Task: estimate the PBEsol+D3(BJ) result for tetragonal Hg₂SrGe₂ (space group I4/mmm).
Answer: D(E) averaged from about 0.2 eV below to about 0.2 eV above EF 0.392 states/eV per atom

Task: estimate the vdW-DF result for Mn5Cu (space group Cmmm) (remark: doubtful: the run may have ended in a false, metastable or unconverged electronic or spin state).
Answer: D(E) averaged from about 0.2 eV below to about 0.2 eV above EF 1.449 states/eV per atom and maximum site-projected spin moment 0.004 μB

Task: estimate the LDA result for tetragonal CoRhTa₂ (space group P4/mmm).
Answer: D(E) averaged from about 0.2 eV below to about 0.2 eV above EF 0.873 states/eV per atom

Q: What does HSE06 give for V4GaGe (space group P4/mmm)?
A: The D(E) averaged from about 0.2 eV below to about 0.2 eV above EF is 0.410 states/eV per atom.

Q: What does MS-PBEl give for rhombohedral Sn₂VS₃Se₃ (space group R3) (biaxial ε∥ = +1.2%, (0001) plane)?
A: The D(E) averaged from about 0.2 eV below to about 0.2 eV above EF is 0.280 states/eV per atom.

Task: estimate the revTPSS result for tetragonal Al₃Ru₂ (space group I4/mmm) (biaxial ε∥ = -4.5%, (110) plane).
Answer: D(E) averaged from about 0.2 eV below to about 0.2 eV above EF 0.249 states/eV per atom, strain-induced change in total energy 80.62 meV per atom and average in-plane normal stress (+ tensile, − compressive) -23.57 GPa

Task: estimate the r²SCAN result for hexagonal AlTaZrC (space group P6₃mc).
Answer: D(E) averaged from about 0.2 eV below to about 0.2 eV above EF 0.327 states/eV per atom

Q: What does HSE06 give for HfNb3N4 (space group Pmm2)?
A: The D(E) averaged from about 0.2 eV below to about 0.2 eV above EF is 0.319 states/eV per atom.

Q: What does PBEsol give for ε-FeSi-type NiSi (biaxial ε∥ = -2%, (001) plane)?
A: The D(E) averaged from about 0.2 eV below to about 0.2 eV above EF is 0.314 states/eV per atom, the strain-induced change in total energy is 4.601 meV per atom and the average in-plane normal stress (+ tensile, − compressive) is -2.750 GPa.

Q: What does HISS give for WRuIr2 (space group P4/mmm)?
A: The D(E) averaged from about 0.2 eV below to about 0.2 eV above EF is 0.278 states/eV per atom and the mean magnitude of the group velocity on the Fermi surface is 7.351 10⁵ m/s.

Task: estimate the MS1 result for BaAgAl3 (space group I4mm).
Answer: D(E) averaged from about 0.2 eV below to about 0.2 eV above EF 0.440 states/eV per atom

Task: estimate the HSE06 result for tetragonal PtRh₂Ti₃ (space group P4/mmm) (at the lattice parameters of Sc₃Rh₂Pt).
Answer: D(E) averaged from about 0.2 eV below to about 0.2 eV above EF 1.109 states/eV per atom